First-principles data

Task: estimate the r2SCAN ΔSCF on r2SCAN+rVV10 geometries result for an F atom (in C2F3O2; bonded to C; one of 3 alike) of reacted CF3COOH (split into C2F3O2 (on Hf) and H (on O)) on pristine (-111) facet of m-HfO2 (surface coverage 0.76 nm⁻²) (remark: not checked against measurements; other products may be lower).
Answer: E_B(F 1s) − E_B(F 1s, F bonded to C in CF3COOH gas) -1.36 eV, F 1s BE shift, initial-state part (reference: F bonded to C in gas-phase CF3COOH) -0.35 eV and final-state contribution to the F 1s core-level shift relative to F bonded to C in gas-phase CF3COOH -1.01 eV

Q: What does r2SCAN ΔSCF on r2SCAN+rVV10 geometries give for an F atom (in F5Ta; bonded to Ta; F-Ta 1.87 Å; one of 3 alike) of reacted TaF5 (turned into ClF5Ta (with Cl from the slab, on Si)) on silicon (100) surface in the 2×1 reconstruction with one chlorine atom bonded to each dimer atom (surface coverage 0.85 nm⁻²) (remark: not checked against measurements; other products may be lower)?
A: The core-level F 1s binding-energy shift relative to F bonded to Ta in gaseous TaF5, a mean over 5 such atoms is -2.39 eV, the initial-state F 1s core-level shift vs. F bonded to Ta in gas-phase TaF5, averaged over 5 such atoms is -0.73 eV and the fluorine 1s shift, final-state (screening) part, relative to F bonded to Ta in gaseous TaF5, averaged over 5 such atoms is -1.66 eV.